Relaxed structures from a DFT study of a Ga vacancy near the interface of pseudomorphic Al0.5Ga0.5N on GaN(0001)

They can include metastable forms and reference structures, such as a clean host or a free molecule. Learned potentials proposed many of the starting structures, and made any amorphous part.

A periodic cell (Al80Ga239N320, charge +1), relaxed in HSE06:
639
Lattice="12.7344 11.0283 0 -12.7344 11.0283 0 0 0 25.6158" pbc="T T T"
N 0.001 1.839 0.727
N -4.779 4.595 0.681
N -1.591 4.597 0.726
N 1.589 4.595 0.683
N 4.777 4.597 0.727
N -6.37 7.351 0.681
N -3.183 7.354 0.726
N -0.003 7.352 0.681
N 3.185 7.354 0.727
N 6.365 7.352 0.681
N -11.142 10.11 0.726
N -7.962 10.108 0.682
N -4.774 10.11 0.725
N -1.595 10.109 0.681
N 1.593 10.112 0.725
N 4.773 10.11 0.68
N 7.96 10.111 0.725
N 11.14 10.108 0.681
N -9.553 12.865 0.683
N -6.366 12.868 0.727
N -3.186 12.866 0.68
N 0.001 12.868 0.725
N 3.181 12.866 0.68
N 6.368 12.868 0.725
N 9.548 12.866 0.681
N -4.777 15.623 0.681
N -1.59 15.625 0.725
N 1.589 15.623 0.68
N 4.777 15.625 0.725
N -3.182 18.382 0.725
N -0.003 18.379 0.681
N 3.185 18.381 0.725
Ga -3.19 3.674 1.332
Ga 0.003 3.679 1.345
Ga 3.178 3.674 1.332
Ga -4.781 6.43 1.332
Ga -1.588 6.437 1.345
Ga 1.586 6.432 1.331
Ga 4.78 6.438 1.345
Ga -9.547 9.192 1.345
Ga -6.372 9.187 1.332
Ga -3.179 9.194 1.346
Ga -0.006 9.189 1.331
Ga 3.188 9.196 1.344
Ga 6.362 9.189 1.331
Ga 9.555 9.194 1.346
Ga -11.139 11.949 1.345
Ga -7.964 11.944 1.331
Ga -4.769 11.95 1.344
Ga -1.597 11.945 1.332
Ga 4.77 11.946 1.332
Ga 11.135 11.944 1.331
Ga 1.596 11.952 1.345
Ga 7.963 11.951 1.346
Ga -6.362 14.708 1.345
Ga -3.188 14.702 1.331
Ga 0.005 14.708 1.346
Ga 3.178 14.702 1.332
Ga 6.371 14.708 1.346
Ga -4.78 17.46 1.331
Ga -1.587 17.465 1.346
Ga 1.586 17.458 1.332
Ga 4.78 17.464 1.346
Ga -0.006 20.215 1.332
N -3.187 3.675 3.294
N 0 3.678 3.303
N 3.181 3.675 3.297
N -4.778 6.432 3.294
N -1.592 6.435 3.301
N 1.588 6.433 3.295
N 4.777 6.436 3.303
N -9.55 9.19 3.301
N -6.369 9.189 3.294
N -3.182 9.192 3.302
N -0.002 9.191 3.293
N 3.185 9.194 3.3
N 6.365 9.191 3.293
N 9.551 9.192 3.302
N -11.142 11.948 3.303
N -7.961 11.945 3.295
N -4.772 11.948 3.301
N -1.594 11.947 3.294
N 1.593 11.95 3.302
N 4.773 11.948 3.294
N 7.959 11.949 3.302
N 11.138 11.946 3.293
N -6.365 14.706 3.303
N -3.185 14.703 3.293
N 0.002 14.706 3.302
N 3.181 14.704 3.294
N 6.368 14.706 3.302
N -4.777 17.462 3.293
N -1.591 17.463 3.302
N 1.589 17.461 3.294
N 4.777 17.463 3.302
N -0.004 20.217 3.294
Ga -0.004 1.836 3.922
Ga -4.776 4.596 3.931
Ga -1.596 4.596 3.924
Ga 1.59 4.597 3.926
Ga 4.775 4.596 3.923
Ga -6.367 7.352 3.931
Ga -3.186 7.352 3.927
Ga -0.002 7.356 3.927
Ga 3.182 7.356 3.921
Ga 6.37 7.356 3.927
Ga -11.145 10.106 3.924
Ga -7.958 10.107 3.928
Ga -4.776 10.108 3.927
Ga -1.592 10.111 3.93
Ga 1.59 10.111 3.927
Ga 4.776 10.112 3.93
Ga 7.957 10.11 3.927
Ga 11.142 10.109 3.93
Ga -9.55 12.865 3.926
Ga -6.366 12.864 3.921
Ga -3.182 12.867 3.93
Ga -0.001 12.867 3.927
Ga 3.184 12.868 3.931
Ga 6.365 12.867 3.928
Ga 9.55 12.867 3.93
Ga -4.772 15.626 3.927
Ga -1.592 15.623 3.927
Ga 1.592 15.624 3.931
Ga 4.773 15.623 3.928
Ga -3.184 18.381 3.927
Ga 0 18.38 3.931
Ga 3.182 18.379 3.928
N -0.005 1.836 5.883
N -4.777 4.596 5.89
N -1.596 4.597 5.886
N 1.59 4.597 5.892
N 4.776 4.596 5.89
N -6.368 7.352 5.891
N -3.185 7.352 5.889
N -0.003 7.355 5.888
N 3.182 7.357 5.882
N 6.37 7.356 5.887
N -11.144 10.105 5.886
N -7.959 10.106 5.888
N -4.776 10.108 5.888
N -1.593 10.111 5.89
N 1.59 10.111 5.888
N 4.775 10.112 5.89
N 7.958 10.111 5.888
N 11.142 10.109 5.891
N -9.551 12.865 5.892
N -6.364 12.864 5.882
N -3.183 12.867 5.89
N -0.001 12.867 5.888
N 3.183 12.868 5.89
N 6.366 12.867 5.889
N 9.549 12.867 5.89
N -4.772 15.625 5.887
N -1.592 15.624 5.888
N 1.592 15.624 5.891
N 4.774 15.624 5.889
N -3.184 18.381 5.889
N -0.001 18.38 5.891
N 3.182 18.38 5.889
Ga -3.187 3.676 6.519
Ga -0.009 3.673 6.507
Ga 3.183 3.677 6.5
Ga -4.776 6.433 6.521
Ga -1.594 6.434 6.519
Ga 1.59 6.443 6.506
Ga 4.775 6.443 6.505
Ga -9.552 9.188 6.519
Ga -6.366 9.188 6.519
Ga -3.184 9.19 6.52
Ga -0.001 9.194 6.519
Ga 3.182 9.196 6.518
Ga 6.367 9.194 6.519
Ga 9.549 9.19 6.52
Ga -11.151 11.942 6.507
Ga -7.952 11.942 6.506
Ga -4.772 11.945 6.518
Ga -1.591 11.949 6.52
Ga 1.591 11.95 6.52
Ga 7.956 11.948 6.52
Ga 11.138 11.946 6.519
Ga 4.775 11.95 6.521
Ga -6.36 14.701 6.505
Ga -3.181 14.705 6.519
Ga 0 14.705 6.52
Ga 3.183 14.706 6.521
Ga 6.365 14.705 6.521
Ga -4.775 17.463 6.518
Ga -1.593 17.461 6.52
Ga 1.591 17.461 6.521
Ga 4.774 17.461 6.521
Ga -0.002 20.216 6.52
N -3.185 3.676 8.48
N -0.006 3.671 8.471
N 3.184 3.677 8.487
N -4.775 6.433 8.48
N -1.591 6.432 8.483
N 1.593 6.442 8.467
N 4.772 6.443 8.468
N -9.552 9.192 8.484
N -6.366 9.189 8.48
N -3.183 9.189 8.482
N 0 9.193 8.48
N 3.182 9.194 8.482
N 6.366 9.193 8.479
N 9.548 9.189 8.482
N -11.151 11.945 8.471
N -7.951 11.945 8.467
N -4.774 11.945 8.482
N -1.591 11.948 8.48
N 1.591 11.949 8.482
N 4.774 11.95 8.48
N 7.956 11.948 8.482
N 11.14 11.946 8.481
N -6.361 14.698 8.468
N -3.183 14.704 8.479
N 0 14.705 8.482
N 3.183 14.706 8.48
N 6.365 14.705 8.482
N -4.778 17.461 8.48
N -1.594 17.461 8.482
N 1.591 17.463 8.48
N 4.774 17.462 8.483
N -0.002 20.218 8.48
Ga -0.007 1.835 9.106
Ga -4.777 4.596 9.111
Ga -1.597 4.594 9.11
Ga 1.588 4.599 9.054
Ga 4.781 4.599 9.053
Ga -6.367 7.35 9.111
Ga -3.186 7.351 9.114
Ga -0.001 7.357 9.107
Ga 3.181 7.358 9.105
Ga 6.368 7.358 9.106
Ga -11.147 10.105 9.11
Ga -7.956 10.106 9.107
Ga -4.775 10.106 9.113
Ga -1.592 10.112 9.11
Ga 1.589 10.113 9.113
Ga 4.776 10.115 9.11
Ga 7.957 10.111 9.113
Ga 11.14 10.107 9.11
Ga -9.55 12.862 9.054
Ga -6.364 12.862 9.105
Ga -3.18 12.867 9.11
Ga -0.001 12.868 9.114
Ga 3.184 12.869 9.112
Ga 6.364 12.868 9.114
Ga 9.548 12.867 9.11
Ga -4.771 15.623 9.106
Ga -1.592 15.623 9.113
Ga 1.593 15.625 9.112
Ga 4.773 15.623 9.115
Ga -3.186 18.38 9.114
Ga 0 18.379 9.111
Ga 3.181 18.379 9.114
N 1.386 4.719 10.991
N 4.983 4.716 10.988
N -9.547 12.627 10.991
N -0.013 1.831 11.076
N -4.778 4.596 11.07
N -1.606 4.593 11.076
N -6.365 7.349 11.07
N -3.187 7.349 11.076
N -0.005 7.365 11.07
N 3.179 7.364 11.075
N 6.373 7.364 11.069
N -11.152 10.098 11.076
N -7.952 10.099 11.07
N -4.777 10.104 11.076
N -1.593 10.114 11.07
N 1.587 10.113 11.076
N 4.778 10.116 11.07
N 7.957 10.111 11.075
N 11.141 10.107 11.071
N -6.361 12.858 11.075
N -3.179 12.868 11.07
N -0.003 12.867 11.076
N 3.184 12.87 11.071
N 6.363 12.867 11.076
N 9.549 12.868 11.07
N -4.763 15.624 11.069
N -1.592 15.622 11.075
N 1.594 15.625 11.07
N 4.771 15.623 11.076
N -3.188 18.378 11.076
N 0 18.378 11.07
N 3.18 18.379 11.077
Ga -0.045 3.644 11.728
Ga -3.201 3.672 11.715
Ga -4.778 6.429 11.715
Ga -1.594 6.436 11.704
Ga 1.593 6.492 11.739
Ga 4.771 6.493 11.725
Ga -9.55 9.186 11.704
Ga -6.361 9.176 11.715
Ga -3.18 9.189 11.704
Ga -0.007 9.204 11.716
Ga 3.184 9.212 11.705
Ga 6.367 9.204 11.716
Ga 9.548 9.189 11.704
Ga -11.193 11.924 11.728
Ga -7.909 11.919 11.739
Ga -4.758 11.938 11.705
Ga -1.591 11.948 11.715
Ga 11.123 11.936 11.716
Ga 1.593 11.955 11.704
Ga 4.771 11.952 11.715
Ga 7.956 11.95 11.704
Ga -6.319 14.672 11.725
Ga -3.173 14.7 11.716
Ga 0.004 14.706 11.704
Ga 3.18 14.705 11.714
Ga 6.364 14.706 11.704
Ga -4.776 17.462 11.715
Ga -1.592 17.46 11.704
Ga 1.588 17.458 11.714
Ga 4.775 17.461 11.704
Ga -0.013 20.206 11.715
N -3.218 3.658 13.682
N 0.021 3.69 13.665
N -4.806 6.415 13.682
N 1.558 6.427 13.688
N -1.562 6.451 13.659
N 4.803 6.459 13.663
N -9.521 9.208 13.659
N -6.395 9.169 13.682
N -3.153 9.208 13.658
N -0.032 9.178 13.682
N 3.213 9.209 13.659
N 6.335 9.176 13.682
N 9.579 9.208 13.658
N -7.982 11.922 13.688
N -1.623 11.931 13.682
N 4.744 11.931 13.682
N 11.111 11.929 13.684
N -11.121 11.959 13.665
N -4.745 11.964 13.659
N 1.621 11.967 13.658
N 7.988 11.966 13.658
N -6.332 14.716 13.663
N -3.213 14.686 13.682
N 0.03 14.723 13.658
N 3.152 14.688 13.682
N 6.395 14.722 13.658
N -4.809 17.443 13.682
N 1.56 17.444 13.682
N -1.564 17.478 13.658
N 4.805 17.479 13.658
N -0.035 20.198 13.682
N 3.149 3.657 13.926
Ga -0.007 1.835 14.296
Al -4.782 4.594 14.267
Ga -1.607 4.601 14.285
Al 1.536 4.627 14.288
Ga 4.82 4.622 14.291
Al -6.369 7.347 14.266
Ga -3.185 7.355 14.28
Al -0.013 7.364 14.271
Ga 3.184 7.365 14.295
Al 6.372 7.361 14.27
Ga -11.146 10.094 14.285
Al -7.956 10.093 14.271
Ga -4.771 10.108 14.281
Al -1.596 10.112 14.267
Ga 1.592 10.117 14.281
Al 4.773 10.113 14.267
Ga 7.961 10.114 14.28
Al 11.137 10.106 14.268
Al -9.552 12.803 14.287
Ga -6.357 12.862 14.295
Al -3.183 12.865 14.268
Ga 0.002 12.869 14.279
Al 3.181 12.868 14.265
Ga 6.367 12.869 14.279
Al 9.545 12.865 14.268
Al -4.766 15.625 14.27
Ga -1.587 15.625 14.28
Al 1.59 15.622 14.265
Ga 4.776 15.624 14.279
Ga -3.181 18.382 14.28
Al -0.004 18.375 14.266
Ga 3.185 18.377 14.279
N 0.026 1.854 16.244
N -4.809 4.576 16.161
N -1.566 4.612 16.238
N 1.55 4.582 16.174
N 4.808 4.615 16.244
N -6.4 7.333 16.161
N -0.034 7.335 16.163
N 6.333 7.335 16.162
N -3.156 7.369 16.236
N 3.211 7.37 16.243
N -11.116 10.124 16.238
N -7.992 10.089 16.163
N -4.748 10.126 16.237
N -1.626 10.092 16.161
N 1.619 10.127 16.237
N 4.742 10.091 16.162
N 7.986 10.126 16.236
N 11.108 10.09 16.162
N -9.584 12.838 16.174
N -3.217 12.848 16.162
N 3.15 12.848 16.161
N 9.517 12.848 16.162
N -6.339 12.882 16.243
N 0.027 12.883 16.236
N 6.395 12.883 16.236
N -4.808 15.604 16.162
N -1.564 15.64 16.236
N 1.558 15.605 16.16
N 4.803 15.64 16.236
N -3.157 18.397 16.236
N -0.034 18.361 16.161
N 3.211 18.397 16.236
Ga -3.198 3.67 16.81
Al -0.005 3.677 16.814
Ga 3.173 3.671 16.812
Ga -4.786 6.427 16.808
Al -1.59 6.438 16.806
Ga 1.579 6.438 16.82
Al 4.782 6.444 16.812
Al -9.547 9.19 16.806
Ga -6.375 9.181 16.81
Al -3.179 9.193 16.804
Ga -0.011 9.19 16.81
Al 3.188 9.199 16.807
Ga 6.357 9.188 16.809
Al 9.554 9.193 16.804
Al -11.145 11.944 16.814
Ga -7.962 11.934 16.82
Al -4.767 11.948 16.807
Ga -1.601 11.943 16.808
Ga 4.765 11.944 16.807
Ga 11.127 11.939 16.812
Al 1.596 11.953 16.803
Al 7.962 11.951 16.803
Al -6.356 14.706 16.812
Ga -3.191 14.699 16.809
Al 0.005 14.708 16.802
Ga 3.173 14.7 16.807
Al 6.37 14.708 16.803
Ga -4.784 17.457 16.81
Al -1.588 17.464 16.803
Ga 1.581 17.455 16.807
Al 4.779 17.464 16.803
Ga -0.013 20.21 16.81
N 0.032 3.696 18.702
N -1.559 6.453 18.697
N 4.808 6.454 18.701
N -9.518 9.21 18.697
N -3.15 9.21 18.696
N 3.217 9.211 18.698
N 9.584 9.21 18.696
N -11.111 11.966 18.702
N -4.742 11.967 18.698
N 1.625 11.968 18.696
N 7.992 11.967 18.696
N -6.334 14.724 18.701
N 0.033 14.725 18.695
N 6.4 14.724 18.695
N -1.559 17.481 18.695
N 4.808 17.482 18.695
N -3.216 3.658 18.766
N 3.151 3.658 18.765
N -4.808 6.415 18.765
N 1.559 6.416 18.77
N -6.4 9.172 18.766
N -0.033 9.173 18.766
N 6.334 9.172 18.766
N -7.991 11.929 18.77
N -1.624 11.93 18.765
N 4.743 11.93 18.765
N 11.109 11.929 18.767
N -3.216 14.686 18.765
N 3.151 14.687 18.764
N -4.808 17.443 18.766
N 1.559 17.444 18.764
N -0.033 20.2 18.766
Ga 0.005 1.842 19.343
Al -4.783 4.592 19.336
Ga -1.587 4.601 19.341
Al 1.584 4.592 19.34
Ga 4.783 4.601 19.341
Al -6.374 7.348 19.336
Ga -3.177 7.358 19.338
Al -0.009 7.351 19.339
Ga 3.191 7.36 19.342
Al 6.362 7.351 19.339
Ga -11.136 10.111 19.341
Al -7.966 10.103 19.339
Ga -4.768 10.113 19.338
Al -1.599 10.107 19.336
Ga 1.599 10.116 19.338
Al 4.769 10.108 19.337
Ga 7.967 10.115 19.337
Al 11.135 10.105 19.337
Al -9.558 12.862 19.34
Ga -6.358 12.87 19.342
Al -3.189 12.863 19.337
Ga 0.008 12.872 19.336
Al 3.177 12.864 19.335
Ga 6.374 12.872 19.336
Al 9.543 12.863 19.337
Al -4.78 15.621 19.339
Ga -1.584 15.629 19.337
Al 1.585 15.62 19.335
Ga 4.782 15.628 19.336
Ga -3.176 18.386 19.337
Al -0.007 18.376 19.336
Ga 3.191 18.384 19.337
N -4.811 4.575 21.227
N 1.556 4.575 21.229
N -6.403 7.332 21.227
N -0.036 7.333 21.229
N 6.332 7.332 21.229
N -7.995 10.089 21.229
N -1.628 10.09 21.227
N 4.74 10.09 21.227
N 11.107 10.089 21.228
N -9.587 12.847 21.229
N -3.219 12.847 21.227
N 3.148 12.847 21.226
N 9.515 12.846 21.228
N -4.811 15.604 21.229
N 1.556 15.604 21.226
N -0.036 18.36 21.227
N 0.029 1.856 21.299
N -1.563 4.613 21.298
N 4.805 4.613 21.298
N -3.154 7.37 21.297
N 3.213 7.37 21.299
N -11.113 10.127 21.298
N -4.746 10.127 21.297
N 1.621 10.127 21.297
N 7.989 10.127 21.296
N -6.338 12.884 21.299
N 0.03 12.884 21.296
N 6.397 12.884 21.296
N -1.562 15.641 21.296
N 4.805 15.641 21.295
N -3.154 18.398 21.296
N 3.213 18.398 21.296
Ga -3.196 3.671 21.866
Al 0.004 3.68 21.869
Ga 3.173 3.671 21.869
Ga -4.787 6.427 21.866
Al -1.588 6.437 21.869
Ga 1.58 6.428 21.868
Al 4.78 6.437 21.869
Al -9.546 9.193 21.868
Ga -6.378 9.184 21.866
Al -3.179 9.194 21.867
Ga -0.011 9.186 21.866
Al 3.188 9.195 21.868
Ga 6.356 9.186 21.866
Al 9.555 9.194 21.867
Ga -7.97 11.941 21.868
Ga -1.602 11.942 21.866
Ga 4.764 11.943 21.865
Ga 11.131 11.941 21.867
Al -11.138 11.95 21.869
Al -4.77 11.95 21.868
Al 1.596 11.952 21.866
Al 7.963 11.951 21.867
Al -6.362 14.708 21.869
Ga -3.194 14.699 21.866
Al 0.005 14.708 21.866
Ga 3.173 14.699 21.865
Al 6.371 14.708 21.866
Ga -4.786 17.456 21.867
Al -1.587 17.465 21.867
Ga 1.581 17.455 21.865
Al 4.78 17.464 21.866
Ga -0.011 20.212 21.866
N -3.218 3.657 23.824
N 0.034 3.697 23.763
N 3.149 3.657 23.826
N -4.81 6.414 23.823
N 1.557 6.414 23.825
N -1.557 6.454 23.762
N 4.81 6.454 23.763
N -9.516 9.211 23.762
N -6.402 9.171 23.823
N -3.149 9.211 23.761
N -0.034 9.171 23.823
N 3.218 9.211 23.762
N 6.333 9.171 23.823
N 9.585 9.211 23.761
N -7.993 11.928 23.825
N -1.626 11.928 23.823
N 4.741 11.929 23.823
N 11.108 11.928 23.824
N -11.108 11.968 23.763
N -4.741 11.968 23.762
N 1.626 11.969 23.76
N 7.993 11.968 23.761
N -6.333 14.725 23.763
N -3.218 14.685 23.823
N 0.035 14.725 23.76
N 3.149 14.686 23.822
N 6.402 14.725 23.76
N -4.81 17.443 23.824
N 1.557 17.442 23.823
N -1.557 17.482 23.761
N 4.81 17.482 23.761
N -0.035 20.199 23.823
Ga 0.004 1.841 24.39
Al -4.78 4.594 24.398
Ga -1.588 4.599 24.39
Al 1.587 4.594 24.399
Ga 4.78 4.599 24.391
Al -6.372 7.35 24.398
Ga -3.18 7.356 24.389
Al -0.005 7.351 24.398
Ga 3.188 7.357 24.39
Al 6.363 7.351 24.398
Ga -11.138 10.112 24.39
Al -7.963 10.107 24.398
Ga -4.77 10.112 24.389
Al -1.596 10.108 24.398
Ga 1.596 10.114 24.389
Al 4.771 10.109 24.398
Ga 7.964 10.113 24.389
Al 11.138 10.107 24.398
Al -9.555 12.864 24.399
Ga -6.362 12.87 24.39
Al -3.187 12.865 24.398
Ga 0.005 12.87 24.389
Al 3.179 12.865 24.398
Ga 6.372 12.87 24.389
Al 9.546 12.865 24.398
Al -4.779 15.622 24.398
Ga -1.586 15.627 24.389
Al 1.588 15.622 24.398
Ga 4.78 15.627 24.389
Ga -3.178 18.384 24.389
Al -0.004 18.378 24.398
Ga 3.188 18.383 24.389
